At the optB88-vdW//rev-vdW-DF2 level, MoI3 in P63/mcm (remark: has imaginary modes; open d shells are described poorly without a U; only collinear orders in a small cell were searched) shows a total magnetic moment per formula unit of 0.00 μB and a maximum local moment m<sub>max</sub> of 2.02 μB.

According to PBE0-D3(BJ)//ωB97X-D3(BJ), the gas-phase dissociative ionization e⁻ + RuH(CO)4 → Ru(CO)4⁺ + H + 2 e⁻ (remark: not checked against measurements) has a thermochemical threshold E<sub>th</sub>(0 K) of 9.76 eV.

According to r2SCAN+rVV10//PBE0-D3(BJ), the gas-phase reaction AlCpCl2 → AlCpCl + Cl (remark: not checked against measurements) has a ΔH_298K of reaction of 464.6 kJ mol⁻¹.

At the PBEsol ΔSCF on HSE06 geometries level, an O atom (bonded to 2 Si at 1.63 to 1.64 Å with an angle of 132°; 2.5 Å from the defect's centre; 2.8 Å into the amorphous SiO2 from the interface) at an O vacancy (charge 0; 2.7 Å into the amorphous SiO2 from the interface) in a stack of SiO2 on Si(001) (model 3) (remark: atoms' shifts narrowly missed their lab check; one small model of the interface) shows a defect-induced shift in the O 1s binding energy of the same atom of -0.31 eV, an initial-state component of the O 1s CLS vs. the same atom in the defect-free cell of -0.06 eV and a final-state contribution to the O 1s core-level shift relative to the same atom without the defect of -0.25 eV.

According to r2SCAN+rVV10//rev-vdW-DF2, the reaction Ni(iPr-amd)2(g) → Ni(s) + 2 CH3CH(CH3)NC(CH3)NC(CH3)CH3(g) + H2(g) (iPr-amd: N,N'-diisopropylacetamidinate) (remark: this method missed its lab check, putting depositions too far uphill) has an electronic reaction energy ΔE<sub>r</sub> of 1.05 eV, a thermodynamic driving force as ΔG of reaction at 200 °C, each gas at 1 bar of -0.97 eV, a thermodynamic driving force as ΔG of reaction at 300 °C, each gas at 1 bar of -1.32 eV and a thermodynamic driving force as ΔG of reaction at 400 °C, each gas at 1 bar of -1.67 eV.

At the HSE06 (relaxed in HSE06) level, H at an interstitial site in amorphous In-Ga-Zn oxide (In:Ga:Zn = 5:1:3 at. ratio) (mean over samples) (remark: a learned potential made the glass; not checked against measurements; the RPA puts such levels lower in energy) shows a charge transition level ε(+1/-1) below the CBM using the lowest-energy site of each charge state (-1 state restricted to the hydride) of -1.14 eV.

According to scalar-relativistic Hartree-Fock, an isolated pair of neutral B and Pd atoms (lowest electronic state found, relative to the separate atoms) (remark: not checked against measurements) has a two-body interaction energy at 0.4 Å separation of 903.1 eV, a two-body interaction energy at 0.45 Å separation of 654.4 eV, a two-body interaction energy at 0.5 Å separation of 487.0 eV, a two-body interaction energy at 0.6 Å separation of 283.2 eV, a two-body interaction energy at 0.7 Å separation of 165.7 eV and a two-body interaction energy at 0.8 Å separation of 93.66 eV.

At the HSE06-D3(BJ)//r2SCAN+rVV10 level, the reaction OH* + EtSH → SEt* + H2O (surface group's replacement) on hydroxylated hexagonal La2O3(0001), with 10.0 OH per nm² (1.20 nm² cell) (remark: not checked against measurements; the product isn't quite the equation's) shows an E(separated products) − E(separated reactants) of -0.48 eV, a reaction energy excluding product desorption (separated reactants to adsorbed products) of -1.06 eV and a desorption energy of the gaseous product of 0.58 eV.